At the ωB97M-V//ωB97X-D3(BJ) level, the gas-phase dissociation ZnMeEt⁺ → ZnMe⁺ + C2H5 (remark: not checked against measurements) shows a 0 K dissociation energy of 1.67 eV.
According to r²SCAN+rVV10, a free-standing Hf0.5Zr0.5O2 slab (parent phase: polar orthorhombic Pca21, orientation: (011), cation layers: 8) (polar axis c, Hf and Zr in alternate planes, with 4 H2O taken up on each face per 37 Å² cell) (remark: this method missed its lab check; includes the effect of the field from its faces' net charge; rough, as the bare film leaves this phase) has a [E(slab + n H2O) − E(bare slab) − n E(H2O)]/n of -1.162 eV.
According to r²SCAN-D4//ωB97X-D3(BJ), the gas-phase dissociative ionization e⁻ + MoCl5(NHMe2) → MoCl5⁺ + HNMe2 + 2 e⁻ (remark: not checked against measurements) has a reaction threshold energy from thermochemistry at 0 K of 10.01 eV.
At the HSE06 hybrid DFT level, NaAuIn2 (Cmcm) (r2SCAN structure, axes a < c < b) shows a ballistic conductance per unit area across the (001) plane of 0.453 ×10¹⁵ S/m², a ballistic conductance per unit area across the (100) plane of 0.464 ×10¹⁵ S/m², a ballistic conductance per unit area across the (010) plane of 0.308 ×10¹⁵ S/m², a ballistic conductance per unit area across the (110) plane of 0.442 ×10¹⁵ S/m², a ballistic conductance per unit area across the (101) plane of 0.446 ×10¹⁵ S/m² and a ballistic conductance per unit area across the (011) plane of 0.403 ×10¹⁵ S/m².